Simulation summary

DFT (PBEsol) run on Pb2HgSSe2 in Cmc21 finished: computed E_gap = 0.2 eV
vdW-DF-cx run on V3Mo2 in R-3m, +3% uniaxial strain along [11-20] finished: density of states N(E) averaged over approximately E_F ± 0.2 eV = 0.945 states/eV per atom
DFT (PBEsol) run on S₂Se₄Sn₂Ta in Cm (remark: doubtful: it includes the strain energy of another functional's geometry) finished: ΔH_f = -0.5 eV/atom
hybrid DFT (HSE06) run on Li₈O₈PbSn in Amm2 finished: computed direct band gap = 3.575 eV, hole effective mass (harmonic mean over directions) = 2.181 mₑ
DFT (r2SCAN) run on PuO in R-3m (remark: doubtful: it includes the strain energy of another functional's geometry) finished: ΔH_f = -3.0 eV/atom
DFT (r2SCAN) run on O₉Pb₂SnTi₃ in P4/mmm finished: unit-cell parameter a = 3.933 Å, c = 11.80 Å, ρ_calc = 7.467 g/cc, avg. NN distance r_NN = 2.126 Å
PBEsol+DMFT run on Co₁₃Cr₃ in Amm2 finished: computed E_gap = 0.0 eV
DFT (r2SCAN) run on ordered Hf₀.₅Ti₀.₅Si₀.₅Ge₀.₅ in P2₁/m, ε_biax = +0.8% in the (001) plane finished: density of states N(E) averaged over approximately E_F ± 0.2 eV = 0.367 states/eV per atom, total energy per atom referenced to zero strain = 1.647 meV/atom, average in-plane stress (tensile positive) = 2.033 GPa
SevenNet-0 (machine-learned potential) run on Ca₄SSb₂ in I4̄2d, ε_biax = +0.5% in the (001) plane finished: total energy per atom referenced to zero strain = 0.348 meV/atom, average in-plane stress (tensile positive) = 0.382 GPa
rVV10 run on C4H4P8 in P21/c finished: ρ_calc = 1.898 g/cc, avg. NN distance r_NN = 1.548 Å, unit-cell parameter a = 7.058 Å, cell length b = 6.363 Å, c = 12.53 Å, lattice angle β of the conventional cell = 111.2 deg
DFT (PBEsol) run on Hf₂O₇Ti₂ in C2/m (remark: doubtful: it relaxed to a cell whose proportions differ from the given one's by over 8%) finished: magnetic moment = 0.2 μ_B/atom
DFT-LDA run on Al₂CoMn in P4/mmm finished: density of states N(E) averaged over approximately E_F ± 0.2 eV = 0.686 states/eV per atom, average electron speed at the Fermi level = 3.131 10⁵ m/s, near-E_F spin polarization = -57.39 %, largest atomic spin magnetic moment = 1.444 μB